Simulation summary

| compound | case | method | remark | impurity segregation energy with respect to the substitutional position in bulk Cu (negative = attractive) [eV] |
|---|---|---|---|---|
| Zr at the Σ11 (332)[1-10] symmetric tilt grain boundary in fcc Cu | substituting for Cu 0.7 Å from the boundary plane, one solute atom per 1.20 nm² | r2SCAN | this method missed its lab check | -0.39 |